Calculated properties

r²SCAN+rVV10 run on amorphous Si3N4 surface terminated with 4.3 NH2 and 4.3 NH per nm², etch step (*N)2SiF2 + HF(g) + HF(g) → (*N)SiF3 + *NH + HF(g) (HF breaking the Si-N back bond, with a second HF as the proton's relay; once the site has reacted with 1 HF; the site also has a dative bond to *NH), at the Si that starts bonded to F at 1.64, F at 1.68, N at 1.86, N at 1.96 and N at 1.96 Å, whose 1.86 Å bond breaks, 1.16 nm² cell (remark: one patch of a glass that a learned potential made; one site of one small amorphous model; the surface is metastable, as it has a lower form) finished: highest occupied level of the slab (before the step, relative to vacuum) = -5.22 eV, lowest unoccupied level of the slab (before the step, relative to vacuum) = -1.50 eV